At the PBE hop and exchange barriers with kinetic Monte Carlo level, the Pd(100) surface at 710 K under an incident Pd flux of 100 ML/s shows an atoms exchanged into the seed of 0.0 %.
At the PBE hop and exchange barriers with kinetic Monte Carlo level, Al/Al(100) at −2% strain, 290 K and 3 ML/s shows an atoms exchanged into the seed of 0.0 %.
According to PBE hop and exchange barriers with kinetic Monte Carlo, the Rh(100) surface at 620 K under an incident Rh flux of 0.1 ML/s has an atoms exchanged into the seed of 0.0 %.
According to PBE hop and exchange barriers with kinetic Monte Carlo, the Au film grown at 330 K and 0.1 ML/s on the Pd(100) substrate strained by −2% has an atoms exchanged into the seed of 0.0 %.